Formula & Space group & Theory & Magnetic moment per atom [Bohr magnetons per atom] \\
\hline
Mn$_{3}$Co$_{11}$Si$_{2}$ & Pm$\bar{3}$m & r2SCAN & 1.80 \\
Sr$_{3}$Cr$_{2}$W$_{2}$O$_{12}$ & R3m & r2SCAN & 0.00 \\